First-principles data

self-trapped holes (a peroxide at charge +2) in amorphous Ga-Zn oxide (Ga:Zn = 1:2) (mean over sites at the top of the valence band, Fermi level at the conduction band minimum, against the perfect film) was studied in r2SCAN (remark: a learned potential made the glass; not checked against measurements, and a related check on crystals missed), where its charged-state formation energy (q = +2) equals 3.79 eV. CHOH adsorbed on Rh(211) precovered with 1.7 acac per nm² (1.78 nm² cell, acac: acetylacetonate) was studied in optB88-vdW//rev-vdW-DF2 (remark: the same calculation in rev-vdW-DF2 missed its lab check on clean surfaces), where its formation energy referenced to gas-phase CH<sub>4</sub>, H<sub>2</sub>O and H<sub>2</sub> equals 0.69 eV. Ni(cyclo[CCHCHCHCH])(NO) adsorbed on Al-terminated Ni<sub>2</sub>Al<sub>3</sub>(10-11) was studied in optB88-vdW//rev-vdW-DF2 (remark: the same calculation in rev-vdW-DF2 missed its lab check; some starts fell apart, so it may be short-lived), where its E<sub>form</sub> (ref. Ni(s), CH<sub>4</sub>(g), NH<sub>3</sub>(g), H<sub>2</sub>O(g), H<sub>2</sub>(g)) equals 6.01 eV. Within optB88-vdW//rev-vdW-DF2, C* on Ir(211) with 3.7 pre-adsorbed CHC* per nm² (surface cell area 1.09 nm²) (remark: the same calculation in rev-vdW-DF2 missed its lab check on clean surfaces; the search may have missed a lower arrangement of the layer) is found to have a formation energy relative to CH<sub>4</sub>(g) and H<sub>2</sub>(g) of 1.79 eV and a change in adsorption energy relative to the clean surface (positive = weaker binding) of 0.47 eV. H interstitial in the interfacial region of HfO<sub>2</sub> on Ga-terminated (001) GaAs (0.1 Å into the GaAs from interface 2, the lower cation-terminated (001) face of GaAs against HfO2, bonded to 1 O at charge +1, bonded to 1 Ga + 1 Hf at charge -1, Fermi level at the VBM of GaAs, against H2 molecules) was studied in r2SCAN (remark: one site in one model; the H stays a proton, with its electrons on the stack's own atoms; not checked against measurements), where its ΔH<sub>f</sub> (q = 0) equals 0.93 eV. an O vacancy near the interface of Hf0.5Zr0.5O2/SiO2 on Si(001) (0.6 Å into the amorphous SiO2 from interface 2, the first interface of SiO2 with Hf0.5Zr0.5O2, at a site bonded to 2 Si, Fermi level at the VBM of Si, against O2 molecules) was studied in HSE06 (remark: one site in one model; not converged with the cell's size; not checked against measurements), where its ΔH<sub>f</sub> (q = +2) equals 5.89 eV. Within HSE06, interstitial hydrogen near the interface between amorphous HfO<sub>2</sub> and the underlying amorphous Al<sub>2</sub>O<sub>3</sub> (2.7 Å from interface 1 in a-HfO<sub>2</sub>, bonded to 1 O for q = +1 and to 2 Hf for q = -1, E<sub>F</sub> at the VBM of a-HfO<sub>2</sub>, relative to H<sub>2</sub> molecules) (remark: one site in one model; the H stays a proton, with its electrons on the stack's own atoms; not checked against measurements) is found to have a ΔH<sub>f</sub> (q = 0) of 1.84 eV. SiH<sub>2</sub>CH<sub>3</sub>* on TaSi<sub>2</sub>(10-12) (Si-terminated) with 6.5 I per nm² pre-adsorbed (surface cell area 1.53 nm²) was studied in RPBE//rev-vdW-DF2 (remark: the same calculation in rev-vdW-DF2 missed its lab check on clean surfaces; an adsorbed state may be short-lived; the search may have missed a lower arrangement of the layer), where its formation energy referenced to gas-phase CH<sub>4</sub>, SiH<sub>4</sub> and H<sub>2</sub> equals 1.95 eV and its change in adsorption energy relative to the clean surface (positive = weaker binding) equals 1.99 eV. Within r2SCAN+rVV10//rev-vdW-DF2, atomic Ni adsorbed on Ni/Si-terminated NiSi(010) (axes b < a < c) (remark: the same calculation in rev-vdW-DF2 missed its lab check) is found to have a formation energy referenced to solid Ni of -0.46 eV. Within r2SCAN, an O vacancy near the interface of a HfO<sub>2</sub> and SiO<sub>2</sub> bilayer on Si(110), HfO<sub>2</sub> outermost (0.2 Å into the amorphous SiO2 from interface 1, the upper (110) face of Si against SiO2, at a site bonded to 2 Si, Fermi level at the VBM of Si, against O2 molecules) (remark: one site in one model; not converged with the cell's size; not checked against measurements) is found to have a ΔH<sub>f</sub> (q = +2) of 7.16 eV and a ΔH<sub>f</sub> (q = -2) of 8.25 eV. CH<sub>3</sub>CHCHC adsorbed on θ-CuAl<sub>2</sub>(101) (Al/Cu-terminated) was studied in r2SCAN+rVV10//rev-vdW-DF2 (remark: the same calculation in rev-vdW-DF2 missed its lab check), where its formation energy relative to CH<sub>4</sub>(g) and H<sub>2</sub>(g) equals 4.71 eV. Within HISS, substitutional nitrogen (N_O) near the interface in an amorphous SiO<sub>2</sub>-on-InGaZnO<sub>4</sub> stack, both layers amorphous (3.0 Å into the amorphous InGaZnO4 from interface 1, at a site bonded to 1 Ga + 1 In + 2 Zn, Fermi level at the VBM of amorphous InGaZnO4, against N2 molecules and O2 molecules) (remark: one site in one model; includes a wider rearrangement of the stack; not converged with the cell's size; not checked against measurements) is found to have a ΔH<sub>f</sub> (q = +2) of 0.35 eV.